First-principles data

compound; space group; functional; minimum optical phonon frequency ω_min at the Γ point (imaginary modes negative) [cm-1]
CrIr2Zn; P4/mmm, #123; PBEsol; 102.2